ordered Zr0.5Ti0.5C [P4/mmm] by WC (remark: doubtful: it includes the strain energy of another functional's geometry) → mixing enthalpy with respect to Fm-3m ZrC and Fm-3m TiC 99.47 meV atom⁻¹